compound & system & functional & remark & result \\
\hline
the aqueous cleavage of the Si-O bond of Si(OH)3-OSi(OSiH3)3 (a cluster model of SiO2) by HF & 3 further explicit waters, etchant at 1 mol/L, associative path & ωB97M-V/C-PCM//B3LYP-D4 & this method missed its lab check; the change with temperature is unreliable & log10 of the Eyring rate constant per bond (s⁻¹) at 80 °C and 1 M etchant 1.4 \\
aqueous cleavage of the Si-N bond of Si(NH2)3-NHSiH3 (a cluster model of silicon nitride) by water (helped by acetic acid) & 3 further explicit waters, etchant at 1 mol/L, associative path & PBE0-D3(BJ)/SMD//B3LYP-D4 & this method missed its lab check; the change with temperature is unreliable; ωB97M-V's Si-N barriers are far below those from measured etch rates & log10 of the Eyring rate constant per bond (s⁻¹) at 80 °C and 1 M etchant 8.1 \\
aqueous cleavage of the Si-O bond of Si(CH3)3-OSi(OH)3 (a cluster model of a silylated oxide or low-k film) by NH3 & 3 further explicit waters, etchant at 1 mol/L, direct path with no adduct & r2SCAN-D4/SMD//B3LYP-D4 & this method missed its lab check; the change with temperature is unreliable & log10 of the Eyring rate constant per bond (s⁻¹) at 80 °C and 1 M etchant -4.3 \\
the aqueous cleavage of the Si-N bond of Si(NHSiH3)3-NH2 (a cluster model of silicon nitride) by H2O2 (keeping its O-O bond) & 3 further explicit waters, etchant at 1 mol/L, associative path & LC-ωPBE-D3(BJ)/SMD//B3LYP-D4 & this method missed its lab check; the change with temperature is unreliable; ωB97M-V's Si-N barriers are far below those from measured etch rates & log10 of the Eyring rate constant per bond (s⁻¹) at 80 °C and 1 M etchant 3.0 \\
Zr–N bond cleavage in ZrF$_{3}$-NHZr(OH)$_{3}$ (a cluster model of an oxidized zirconium nitride surface) by OH⁻ in aqueous solution & 3 further explicit waters, etchant at 1 mol/L, hydrolysis & LC-ωPBE-D3(BJ)/SMD//B3LYP-D4 & this method missed its lab check; the change with temperature is unreliable; the metal has fewer neighbors than in many solids, so may react far more easily than its film; the metal may hold too few waters; ωB97M-V's barriers on metals are below measured ones; forms with a further bridge, which can be much lower, were left out & log10 of the Eyring rate constant per bond (s⁻¹) at 80 °C and 1 M etchant 6.2 \\
breaking of the Si-C bond in a cluster model of SiC or SiCO, SiF$_{3}$-CH$_{2}$SiH$_{3}$, through acid hydrolysis with H$_{3}$O⁺ in water & 3 further explicit waters, etchant at 1 mol/L, associative path & r2SCAN-D4/SMD//B3LYP-D4 & this method missed its lab check; the change with temperature is unreliable; probably too high, as the hydronium must stay beside the bond & log10 of the Eyring rate constant per bond (s⁻¹) at 80 °C and 1 M etchant -13.4; log10 of the Eyring rate constant per bond (s⁻¹) at 160 °C and 1 M etchant -10.6 \\
the aqueous cleavage of the In-P bond of In(OH)2(H2O)-PH2 (a cluster model of InP) by HF & 3 further explicit waters, etchant at 1 mol/L, a path on which the metal first binds the new group & PBE0-D3(BJ)/SMD//B3LYP-D4 & this method missed its lab check; the change with temperature is unreliable; the metal has fewer neighbors than in many solids, so may react far more easily than its film; the metal may hold too few waters; ωB97M-V's barriers on metals are below measured ones & log10 of the Eyring rate constant per bond (s⁻¹) at 80 °C and 1 M etchant 1.0 \\
breaking of the Ga-O bond in a cluster model of Ga$_{2}$O$_{3}$, Ga(OH)F(H$_{2}$O)-OGa(OH)$_{2}$(H$_{2}$O), on reaction with H$_{3}$PO$_{4}$ in the aqueous phase & 3 further explicit waters, etchant at 1 mol/L, a path on which the metal first binds the new group & r2SCAN-D4/SMD//B3LYP-D4 & this method missed its lab check; the change with temperature is unreliable; the metal has fewer neighbors than in many solids, so may react far more easily than its film; the metal may hold too few waters; ωB97M-V's barriers on metals are below measured ones; forms with a further bridge, which can be much lower, were left out & log10 of the Eyring rate constant per bond (s⁻¹) at 80 °C and 1 M etchant 5.9; log10 of the Eyring rate constant per bond (s⁻¹) at 160 °C and 1 M etchant 7.2 \\
the aqueous cleavage of the Si-C bond of Si(OH)3-CH2SiH3 (a cluster model of SiC or SiCO) by water & 2 further explicit waters, in pure water, direct path with no adduct & DLPNO-CCSD(T)/CBS//B3LYP-D4 plus ωB97M-V/SMD solvation & this method missed its lab check; the change with temperature is unreliable & lg(k/s⁻¹) per bond from Eyring theory in pure H2O at 80 °C -18.6; lg(k/s⁻¹) per bond from Eyring theory in pure H2O at 160 °C -14.5 \\
breaking of the Ge-O bond in a cluster model of GeO$_{2}$, Ge(OGeH$_{3}$)(OH)$_{2}$-OGeH$_{3}$, on reaction with HF in the aqueous phase & 3 further explicit waters, etchant at 1 mol/L, associative path & ωB97M-V/C-PCM//B3LYP-D4 & this method missed its lab check; the change with temperature is unreliable & log10 of the Eyring rate constant per bond (s⁻¹) at 80 °C and 1 M etchant 4.3 \\
the aqueous cleavage of the Si-H bond of Si(SiH3)2(OH)-H (a cluster model of silicon) by HF2⁻ & 3 further explicit waters, etchant at 1 mol/L, associative path & LC-ωPBE-D3(BJ)/SMD//B3LYP-D4 & this method missed its lab check; the change with temperature is unreliable & log10 of the Eyring rate constant per bond (s⁻¹) at 80 °C and 1 M etchant 2.5 \\
hydrolysis of the Si–Ge bond in the SiGe cluster model SiH$_{3}$-GeH$_{3}$ by H2O in aqueous solution & 3 further explicit waters, in pure water, direct path with no adduct & DLPNO-CCSD(T)/CBS//B3LYP-D4 plus ωB97M-V/SMD solvation & this method missed its lab check; the change with temperature is unreliable; ωB97M-V's barriers for Ge and SiGe are far above those from measured etch rates & lg(k/s⁻¹) per bond from Eyring theory in pure H2O at 80 °C -6.3; lg(k/s⁻¹) per bond from Eyring theory in pure H2O at 160 °C -4.1 \\